rev-vdW-DF2//r²SCAN+rVV10 run on otherwise H-passivated Si(001)-2×1 surface with rebonded SB steps, reaction SiH3CH3(g) → SiH2CH3* + H* (dissociative adsorption) at the two atoms of the upper terrace's last dimer (bare Si and bare Si), slab model with a 4.73 nm² lateral cell (remark: not checked against measurements) finished: ΔE_ads before reaction (negative if bound) = -0.33 eV, energy of reaction, from isolated reactants to product = -2.11 eV
r²SCAN+rVV10 run on hydroxylated (0001) surface of α-quartz SiO₂ with 9.7 geminal Si-OH groups per nm², etch step (*O)2SiF2 + SF4(g) → (*O)SiF3 + *OSF3 (SF4 breaking the Si-O back bond), simulation box with 1.44 nm² in-plane area (remark: not checked against measurements) finished: energy of adsorption before reaction (negative = favourable) = -0.58 eV, ΔE_rxn from isolated reactants to product = 1.32 eV, reaction energy at the most favourable site found (product relative to separated reactants) = 1.01 eV